According to GGA-PBEsol, Heusler YAu2In has a lowest ω_opt(Γ) (< 0 if imaginary) of 69.25 cm-1.
According to MS1, Mg3Ga (Pm-3m) has a density of electronic states g(E) within roughly 0.2 eV on either side of the Fermi level of 0.381 states/eV per atom, a Fermi velocity averaged over the Fermi surface of 10.78 10⁵ m/s, a Drude plasma energy ħω_p averaged over directions of 8.130 eV and a ρ × λ (directional average) of 8.733 10⁻¹⁶ Ω m².
According to MACE-MPA-0 (machine-learned potential), Cs2SeSO5 (P1) has a lowest ω_opt(Γ) (< 0 if imaginary) of 34.97 cm-1.
According to DFT-LDA, Ga2Al2PSb3 (No. 8) has a ΔHf of -0.22 eV atom⁻¹.